| Compound | Space group | System | Functional | Remark | Result |
|---|---|---|---|---|---|
| Zn and W co-doped wurtzite GaN (37.5% and 12.5% of cation sites, respectively) | - | cell and ions relaxed to zero stress, single Ga24Zn18W6N48 SQS cell | HSE06 on r²SCAN+rVV10 geometries | this method missed its lab check; a structure has almost no gap, so the k-mesh may be too coarse | theoretical energy gap (counting any defect levels) 0.34 eV |
| the aqueous cleavage of the Sn-O bond of Sn(OH)3-OSn(OH)3 (a cluster model of SnO2) by H2PO4⁻ | - | 3 further explicit waters, etchant at 1 mol/L, a path on which the metal first binds the new group | ωB97M-V/SMD//B3LYP-D4 | this method missed its lab check; rough, as its top isn't a saddle; the metal has fewer neighbors than in many solids, so may react far more easily than its film; the metal may hold too few waters; ωB97M-V's barriers on metals are below measured ones; forms with a further bridge, which can be much lower, were left out | gas-phase electronic energy component of the Gibbs free energy of activation at 25 °C 26.4 kJ mol⁻¹; implicit-solvent correction to the activation free energy at 25 °C 25.9 kJ mol⁻¹; zero-point correction to the Gibbs free energy barrier at 25 °C -6.5 kJ mol⁻¹; thermal enthalpy contribution to ΔG‡ at 25 °C 0.5 kJ mol⁻¹; ΔG‡ − ΔH‡ at 25 °C (entropic term, −TΔS‡) -3.2 kJ mol⁻¹ |
| clean InP(110) surface | - | N atom (in C6H18N3Ti; bonded to 2 C and Ti; one of 2 alike) of the adsorbed product of the step Ti(NMe2)4 → Ti(NMe2)3* + NMe2*, at a coverage of 0.68/nm² | r²SCAN+rVV10 | the product may have lower forms | d(N–C) 1.45 Å; d(N–Ti) 1.87 Å; vertical offset Δz from the highest non-H atom of the pre-adsorption surface 2.9 Å |
| a shorted capacitor of tetragonal (P4mm) PbTiO3 (001) between Ni-ended NiAl(001) electrodes | - | 16 cation planes thick, ending in TiO2 below and PbO above, CsCl-type NiAl strained to fit the film, abrupt single-domain model, polarized away from the top interface | PBEsol with a finer k-mesh on r²SCAN+rVV10 geometries | the same calculation in HSE06 missed its lab check; carriers spilled into the film in r2SCAN+rVV10, so barriers and fields reflect a pinned band edge, not the interface | electron Schottky barrier height with polarization pointing away from the interface 0.75 eV; electron injection barrier at the electrode to which the polarization points -0.35 eV; hole Schottky barrier height with polarization pointing away from the interface 0.86 eV; p-type SBH (polarization into the interface) 1.97 eV |
| a bilayer of SnSSe (S-Sn-Se from the bottom) on PtSe2 in AbC BcA stacking | - | sites lettered from the bottom, anions in capitals, strained to a common lattice | optB86b-vdW | not checked against measurements; sensitive to the choice of valence shells | stacking energy relative to AbC AbC 12.33 meV per unit cell; van der Waals gap (distance between facing atomic planes) 2.887 Å |
| reaction MoCp2Cl2* → Mo(cyclo[CCHCHCHCH])CpCl2* + H* on Mo(110) precovered with 11.4 O per nm² | - | surface cell area 1.75 nm² | r²SCAN+rVV10//rev-vdW-DF2 | the same calculation in rev-vdW-DF2 missed its lab check on clean surfaces' barriers; the layer has a lower arrangement that the search missed; the layer rearranges into a higher form than its reference, and a lower one may exist; any barrier to entering the layer is left out | transition-state energy relative to the gas-phase reactant -1.59 eV |
| monoclinic ZrO2 | P21/c | Ga on Zr's site, charge 0, spin 1/2, about C1 symmetry, nucleus: O with 1 Ga at 2.16 Å and 2 Zr at 2.28 to 2.29 Å, with the most spin | HSE06 hybrid DFT | a lower, rearranged state exists | principal component of A(¹⁷O) with the smallest absolute value 80.2 MHz; ¹⁷O HFC principal value Aii (second largest in magnitude) 82.3 MHz; principal component of A(¹⁷O) with the largest absolute value -307 MHz; core correction A1c to the ¹⁷O Fermi-contact hyperfine coupling 111 MHz |
| reaction Mo((CH3)3CN)2* → Mo((CH3)3CN)* + (CH3)3CN* on Mo/N-terminated β-Mo2N(001) | - | - | rev-vdW-DF2 | this method missed its lab check; the program warned about an electronic state | Ea from the adsorbed reactant 1.78 eV |
| gas-phase dissociation YEt2(OH) → YEt2 + OH | - | - | PBE0-D3(BJ)//ωB97X-D3(BJ) | not checked against measurements | bond dissociation energy D_0 5.34 eV |
| abstraction TS for Nb(CH3)3Cl2(g) + NH2(g) → Nb(CH2)(CH3)2Cl2(g) + NH3(g) | - | S = 1/2 pathway | ωB97X-D3(BJ) | - | unsigned imaginary frequency νi 1792 cm^-1; overall charge on the first reactant's atoms by Hirshfeld (stockholder) partitioning 0.03 e; spin density summed over the first reactant's atoms 0.45 |
| amorphous In-Ga-Zn oxide (In:Ga:Zn = 2:1:3) | - | O atom (bonded to 2 In and 2 Zn at 1.96 to 2.37 Å), defect-free, quenched sample 3 | HSE06 on r²SCAN geometries | such values missed their lab check; a learned potential made the glass | ¹⁷O NMR quadrupolar coupling parameter C_Q 2.54 MHz |
| gaseous Mn(CO)(PH3) | - | name: carbonyl(phosphine)manganese | ωB97M-V//ωB97X-D3(BJ) | not checked against measurements | AIE 5.27 eV |